DFT results

Calculations on ordered Ge0.75Si0.25 in #166 (+1.5% biaxial strain in the (0001) plane) with PET-MAD-S 1.6 (machine-learned potential) yield an energy relative to the unstrained structure of 4.688 meV atom⁻¹ and a direction-averaged in-plane stress σip (positive for tension) of 2.205 GPa.